First-principles data

When the (010) face of Ge3Si [Pmc2_1] (H-terminated 20.6 Å slab) is calculated with HSE, the VBM depth below vacuum is 4.51 eV.

We ran LDA on Al2BaSe4 [Cccm] and found that its hole effective mass (harmonic mean over directions) is 0.680 m_e.

We ran GGA-PBEsol on Te_Bi in BiCu2O4 [C2/c] (1 of 4 replaced) (remark: doubtful: it relaxed to a cell whose proportions differ from the given one's by over 8%) and found that its average DOS within approximately ±0.4 eV of the Fermi level is 0.455 states/eV per atom, its spin polarization near EF is 9.57 %, its net spin magnetisation per cell is 2.258 μ_B and its maximum local spin moment is 0.270 μ_B.

When the (11-20) face of F6PbPd [R-3m] (11.0 Å thick film) is calculated with HSE, the average nearest-neighbour interatomic distance is 1.995 Å, the film thickness t from the outermost nuclear positions is 9.994 Å and the separation of the closest pair of atoms is 1.881 Å.

We ran PET-OMAD-S (machine-learned potential) on the (110) face of Ba4Br5Sb [C2/m] (14.2 Å thick film) and found that its surface energy per unit area is 0.30 J/m².

When the (010) face of LaPTe [Pnma] (8.0 Å thick film) is calculated with HSEsol, the calculated Eg is 0.41 eV.

When a neutral vanadium-on-W antisite (next to 3 S and 3 Se) in S2Se2VW [P3m1] (cell size N_atoms = 36) is calculated with LDA, the average DOS within approximately ±0.4 eV of the Fermi level is 0.465 states/eV per atom, the spin polarization near EF is -9.03 %, the net spin magnetisation per cell is 4.053 μ_B and the maximum local spin moment is 0.733 μ_B.

When the (010) face of AgInSTe [Cc] (4.3 Å thick film) is calculated with HSE, the conduction band minimum below the vacuum level is 3.54 eV.

We ran GGA-PBEsol on a (001) film of BaMgAg (about 9 Å thick (on the ordered crystal's own axes), with Sr for the outermost Ba) and found that its average nearest-neighbour interatomic distance is 2.954 Å, its vertical distance between the top and bottom atoms is 7.744 Å and its separation between a replacement atom and the closest atom in the rest of the thin film is 3.262 Å.

When O substituting for F in LaCrF6 [Fm-3m] (1 in 24) is calculated with HSE (remark: doubtful), the calculated largest gap near EF is 2.576 eV.

When neutral Sn_Hf (site 1 of 2) in Hf2S8SnTa [P3m1] (cell size N_atoms = 48) is calculated with r²SCAN+SOC (remark: doubtful: the average over energy may be far from the value at the Fermi level itself, and can even change the other way), the average DOS within approximately ±0.4 eV of the Fermi level is 0.176 states/eV per atom.

We ran GGA-PBEsol on V substituting for W in hR24-WB3 [R-3m] (25% V) and found that its average DOS within approximately ±0.4 eV of the Fermi level is 0.113 states/eV per atom.

When Te substituting for P in AsP [R-3m] (1 in 26) is calculated with r²SCAN+D3(BJ), the lattice parameter a is 3.555 Å, the c-axis lattice parameter is 22.26 Å, the average distance from the dopant site to its 3 nearest neighbors is 2.667 Å and the change in average atomic volume is 0.975 %.

When the (110) surface of CoNi3 [P4/mmm] (5.2 Å film) is calculated with vdW-DF2, the average DOS within approximately ±0.2 eV of the Fermi level is 1.527 states/eV per atom, the spin polarization near EF is -76.96 % and the maximum local spin moment is 1.887 μ_B.

When HfS2Se2V [Pm] is calculated with PET-OMat-S (machine-learned potential) (remark: doubtful: it includes the strain energy of another functional's geometry), the formation energy from the elements is -1.05 eV/atom.

When the (010) face of FeMnS3 [P2_1/m] (6.5 Å thick film) is calculated with HSE, the calculated Eg is 0.00 eV.